Simulation summary

Ru3Al2B2 [Cmmm], 99Ru Mössbauer resonance; r²SCAN; mean isomer shift against Ru metal -0.48 mm/s